Computed values

formula; system; functional; shortest bond from adsorbate N to surface Ir [Å]; largest change in N-N bond length on adsorption [Å]
N₂ on Ir(111) with one fcc-hollow O per four surface Ir atoms in a (2×2) arrangement; coverage 0.98 per nm², intact; r2SCAN+rVV10; 1.93; 0.016